Q: What does RPBE//rev-vdW-DF2 give for the reaction H2* → 2 H* on Al/Sc-terminated Al3Sc(111) precovered with 16.4 Al per nm² (1.16 nm² cell) (remark: the surface itself rearranges)?
A: The reverse activation barrier from the separately adsorbed products is 1.47 eV.

Q: What does PBEsol on r²SCAN+rVV10 geometries give for (001)-oriented polar orthorhombic Hf₀.₅Zr₀.₅O₂ (space group Pca2_1) between short-circuited (0001)-oriented ruthenium electrodes (8 cation monolayers, chemically ordered, hcp Ru epitaxially strained to the ferroelectric, atomically sharp interfaces, monodomain, P referenced to the Fm-3m fluorite phase) (remark: the same calculation in r2SCAN+rVV10 missed its lab check; the electrode is strained by up to 5.9%; includes any change in the interface's bonding)?
A: The electron barrier with polarization pointing away from the electrode minus that with it pointing toward the electrode is -0.45 eV.

Q: What does r2SCAN give for an O atom (bonded to 3 Ga; 1.66 Å from the defect) at an O vacancy with one H 3.4 Å away (charge +1; as H on metal; the missing O was bonded to 2 Ga and 1 Zn; the metals nearest to the vacant site are Ga at 1.7 Å, Ga at 2.0 Å, Zn at 2.1 Å, Ga at 3.3 Å and Zn at 3.4 Å) in amorphous Ga-Zn mixed oxide with a molar Ga-to-Zn ratio of 2:1 (remark: such values missed their lab check; a learned potential made the glass)?
A: The ¹⁷O quadrupolar coupling constant C_Q is 7.17 MHz and the quadrupolar asymmetry parameter η_Q is 0.03.

Q: What does HSE06 on r²SCAN+rVV10 geometries give for a bilayer of GaSe-type GaInS2 (S-In-Ga-S from the bottom) on HfSe2 in AbC AccA stacking (stacking order: bottom → top, anions: uppercase, in-plane lattices: strained to match) (remark: not checked against measurements)?
A: The calculated band gap is 1.20 eV.

Task: estimate the TASK result for an O vacancy with added 2 H near the interface of Al2O3 on GaN(0001) (1.1 Å into the amorphous Al2O3 from interface 1, the Ga face, (0001), of GaN against Al2O3) (remark: one site in one model; shallow levels aren't counted; the passivant doesn't stay bonded at the defect; includes a wider rearrangement of the stack).
Answer: lowest-energy charge state with the Fermi level at the GaN valence band edge 4 e and equilibrium charge state with E_F at the conduction band edge of GaN 0.00 e

Q: What does PBEsol give for the band of the antisymmetric deformation of CH3 bonded to Si (6 modes per cell) at the reacting site after the step O-H* + SiMe3(NMe2) → O-SiMe3* + HNMe2 on hydroxylated α-Al2O3(1-102), with 4.1 terminal OH and 4.1 bridging OH per nm² (1.2 nm² cell) (remark: such values missed their lab check in r2SCAN+rVV10; the product may have lower forms)?
A: The intensity-weighted average harmonic wavenumber is 1392 cm^-1.

Q: What does r²SCAN+rVV10 give for the etch step (*N)2SiF2 + H2O(g) → (*N)SiF2(OH) + *NH (H2O breaking the Si-N back bond; once the site has reacted with 1 HF) on β-Si₃N₄(101̄0) surface with 4.5 NH₂ groups and 4.5 NH groups per nm² (in-plane cell area of 1.32 nm²)?
A: The ΔE_ZPE, adsorbed reactant to TS is -0.09 eV, the ZPE correction to E_TS (referenced to the separated reactants) is -0.01 eV, the ZPE correction to the reactant adsorption energy is 0.08 eV and the ZPE(product) − ZPE(separated reactants) is 0.13 eV.

Q: What does PBEsol give for planar-constrained hexagonal h-AlN with 8.33% of the cations replaced by Be and 8.33% by Ti (zero stress, one Al₄₀Be₄Ti₄N₄₈ special quasirandom structure (SQS)) (remark: not checked against measurements)?
A: The relative energy with respect to the wurtzite phase is 127.6 meV per formula unit.

Task: estimate the r²SCAN ΔSCF on r²SCAN+rVV10 geometries result for a surface Co atom (bonded to 9 Co, and to Ge of the adsorbate; level with the adsorbate-free surface's top heavy atom; one of 2 alike) beside reacted GeCl4 (split into Ge (on Co) and 4 × Cl (on Co)) on bare Co(0001) slab (at a coverage of 1.19/nm²) (remark: its lab check passed, but had no case like this; other products may be lower; about the mean of a spin-split line).
Answer: E_B(Co 2p3/2) − E_B(substrate Co 2p3/2) -0.06 eV, initial-state part of BE(Co 2p3/2) − BE(substrate Co 2p3/2) -0.09 eV and relaxation contribution to the Co 2p3/2 chemical shift with respect to the substrate peak 0.03 eV

Q: What does ωB97X-D3(BJ) give for the product complex of the gas-phase ligand exchange SnH(CH3)3 + AlH3 → SnH2(CH3)2 + AlH2(CH3) (singlet)?
A: The Sn–C distance (bond broken in the reaction) is 4.33 Å, the tin-carbon bond order from Mayer analysis for the bond that the reaction breaks is 0.00, the Al–H distance (bond broken in the reaction) is 1.87 Å, the aluminum-hydrogen bond order from Mayer analysis for the bond that the reaction breaks is 0.29, the Sn-H internuclear distance for the bond formed in going from reactants to products is 1.77 Å and the bond order (Mayer) of the Sn–H bond formed on going from reactants to products is 0.65.

Task: estimate the harmonic transition-state theory on optB88-vdW//rev-vdW-DF2 result for the reaction RhCp(CO)2* → RhCp(CO)* + CO* on Rh(211) precovered with 1.7 (Cp) per nm² (A = 1.78 nm²) (remark: the same calculation in rev-vdW-DF2 missed its lab check on clean surfaces' barriers; the layer rearranges into a higher form than its reference, and a lower one may exist; an adsorbate's ring lies on the surface, and has nearly left its metal; the search may have missed a lower arrangement of the layer; may be too fast, as any rise to the separated fragments isn't counted).
Answer: log10 of the forward rate coefficient in s⁻¹ at 200 °C 11.0, log10 of the forward rate coefficient in s⁻¹ at 300 °C 11.4 and log10 of the forward rate coefficient in s⁻¹ at 400 °C 11.6

Task: estimate the r²SCAN on r²SCAN+rVV10 geometries result for a surface Ir atom (bonded to 9 Ir, and to N of the adsorbate; 0.1 Å above the adsorbate-free surface's top heavy atom; one of 3 alike) beside the adsorbed product of the step Ta(NMe2)5 → Ta(NMe2)4* + NMe2* on bare Ir(111) slab (at a coverage of 0.98/nm²) (remark: the product may have lower forms).
Answer: ground-state Bader charge of Ir 0.14 e, Bader atomic charge q(Ir) in the core-hole final state, hole charge counted -0.02 e and highest minus lowest initial-state Ir 4f7/2 core-level shift (CLS) among like atoms 0.24 eV

Task: estimate the HSE06-D3(BJ)//r²SCAN+rVV10 result for the ligand transfer F* + Al(CH3)3 → CH3* + AlF(CH3)2, which hands CH3 to a top Hf atom (originally bonded to 6 F) on amorphous-state HfOF₂ (cell area 1.39 nm²) (remark: r2SCAN+rVV10 missed its lab check on barriers; a higher saddle may lie on the way; one site of one small amorphous model; the barrier may be largely the molecule's release from another site).
Answer: reaction barrier with respect to the adsorbed reactant 0.60 eV, energy of the transition state relative to the isolated reactants -0.87 eV and reverse barrier height referenced to the adsorbed products 0.88 eV

Task: estimate the ωB97M-V//r²SCAN+rVV10 result for the etch step (*C)CH3 + H(g) → *C• + CH4(g) (H• breaking the last C-C back bond; once the site has reacted with 2 H2) on diamond(100)-(2×1), with one H on each dimer atom (1.01 nm² cell) (remark: not checked against measurements).
Answer: adsorption energy of the reactant in the initial state, negative when bound 0.04 eV, ΔE (separated reactants → separated products) -3.65 eV, ΔE_rxn (separated reactants → adsorbed products, before desorption) -3.84 eV and reaction energy of the product desorption step 0.19 eV

Task: estimate the TASK result for O vacancy near the amorphous La₂O₃/amorphous SiO₂ interface (2.4 Å into the a-La₂O₃ from interface 1) (remark: one site in one model; shallow levels aren't counted; a charge that is stable in HSE06 wasn't tried in r2SCAN; a lower structure may be missing; a broken-symmetry spin state).
Answer: q(E_F = E_VBM), a-La₂O₃ 2 e and charge state of lowest formation energy at the conduction band minimum of amorphous La₂O₃ -2 e

Task: estimate the r²SCAN ΔSCF on r²SCAN+rVV10 geometries result for a surface Mo atom (bonded to 10 Mo, and to Zn and C of the adsorbate; 0.1 Å above the adsorbate-free surface's top heavy atom) beside intact adsorbed ZnMe2 on bare Mo(110) slab (at a coverage of 0.89/nm²) (remark: its lab check passed, but had no case like this; at best metastable, as a reacted form is lower).
Answer: Mo 3d5/2 binding energy (referenced to the Fermi level, calibrated to one measured line) 227.76 eV, E_B(Mo 3d5/2) − E_B(substrate Mo 3d5/2) -0.14 eV, initial-state part of BE(Mo 3d5/2) − BE(substrate Mo 3d5/2) -0.01 eV and relaxation contribution to the Mo 3d5/2 chemical shift with respect to the substrate peak -0.13 eV